Computed values

With r²SCAN+U, we obtain for Zn2Y (Fe6ZnBaO11) a magnetisation μ0M of 0.53 T. Measurements on Fe6ZnBaO11 (R-3m) find a saturation magnetisation of 0.285 T (Y-phase hexagonal ferrite). With DFT (r2SCAN), we obtain for Co6Zr5Hf (Immm) a magnetisation μ0M of 0.35 T and a spin polarization at the Fermi level of 53 %. With DFT (r2SCAN), we obtain for CaBi2RhO6 (P21/c) a magnetisation μ0M of 0.085 T and a spin polarization at the Fermi level of -96 %. Calculations on Ag3BrF3 (C2/m) with DFT (r2SCAN) yield a magnetisation μ0M of 0.056 T and a spin polarization at the Fermi level of -42 %. With DFT (r2SCAN), we obtain for Sc10B2Br15 (P-1) a magnetisation μ0M of 0.017 T and a spin polarization at the Fermi level of -55 %. Calculations on RuLiCsF6 (P312) with DFT (r2SCAN) yield a magnetisation μ0M of 0.15 T. With DFT (r2SCAN), we obtain for Ga2AgBa6 (Immm) a magnetisation μ0M of 0.039 T and a spin polarization at the Fermi level of 2 %. With r²SCAN+U, we obtain for NpCd2CaO6 (R3) a magnetisation μ0M of 0.082 T. Calculations on Ba2Pu2O7 (Imma) with r²SCAN+U yield a magnetisation μ0M of 0.37 T. With DFT (r2SCAN), we obtain for RuCo2Zr3 (P4/mmm) a magnetisation μ0M of 0.23 T and a spin polarization at the Fermi level of 46 %. With DFT (r2SCAN), we obtain for Co2SbTe3 (Pm) a magnetisation μ0M of 0.091 T and a spin polarization at the Fermi level of 91 %. With DFT (r2SCAN), we obtain for CuCeSe2 (P21/c) a magnetisation μ0M of 0.13 T. Calculations on cementite-type Fe3B with DFT (r2SCAN) yield a magnetisation μ0M of 2.10 T and a spin polarization at the Fermi level of -22 %. Experiment gives Fe3B (phase not stated) a saturation magnetisation of 1.6 T (298 K). With DFT (r2SCAN), we obtain for Sc3AgO (Cmcm) a magnetisation μ0M of 0.044 T and a spin polarization at the Fermi level of -11 %. With DFT (r2SCAN), we obtain for ZnV2 (P21/m) a magnetisation μ0M of 0.35 T and a spin polarization at the Fermi level of -3 %. Calculations on ZnNi2 (C2/m) with DFT (r2SCAN) yield a magnetisation μ0M of 0.21 T and a spin polarization at the Fermi level of -43 %. Calculations on AlIn2La6 (P-62m) with DFT (r2SCAN) yield a magnetisation μ0M of 0.12 T and a spin polarization at the Fermi level of 87 %. With r²SCAN+U+rVV10, we obtain for HgCoCl4 (P-42c) a magnetisation μ0M of 0.22 T. Calculations on URb2Br6 (Fm-3m) with r²SCAN+U yield a magnetisation μ0M of 0.069 T. Calculations on Ti3Na2Cl8 (C2/m) with r²SCAN+U yield a magnetisation μ0M of 0.073 T. Calculations on PdY5Te4 (I4/m) with r²SCAN+rVV10 yield a magnetisation μ0M of 0.024 T and a spin polarization at the Fermi level of -40 %. With r²SCAN+rVV10, we obtain for TiBeKTe3 (P21/m) a magnetisation μ0M of 0.067 T and a spin polarization at the Fermi level of 100 %. With DFT (r2SCAN), we obtain for Al4Rh3Fe (P4/mmm) a magnetisation μ0M of 0.059 T and a spin polarization at the Fermi level of -2 %. Calculations on Nb8EuO14 (Pbam) with DFT (r2SCAN) yield a magnetisation μ0M of 0.29 T and a spin polarization at the Fermi level of 64 %.